Within RPBE, a Ga dangling bond (backed by two As and one O) near the interface of Al2O3 on cation-terminated In0.5Ga0.5As(001) (0.5 Å into the In0.5Ga0.5As from interface 2, the lower cation-terminated (001) face of In0.5Ga0.5As against Al2O3, total charge 0, reaction: among the atoms of Ga-H + H′2, a step that breaks In-H and H-H and forms Ga-H, In-O and H-H) (remark: one path at one site in one model; not checked against measurements) is found to have an EFS relative to isolated neutral passivated site + H2(g) of 0.51 eV.
a C3≡Si• dangling bond near the SiO2/4H-SiC(11-20) interface (0.8 Å into the 4H-SiC from interface 1, total charge 0, reaction: Si-H + H′2 → Si-H′ + HH′) was studied in RPBE (remark: one path at one site in one model; an end point may not be fully relaxed; the path dips below its end; the products have a lower arrangement; the same calculation in HSE06 missed its lab check), where its EFS relative to isolated neutral passivated site + H2(g) equals 0.48 eV.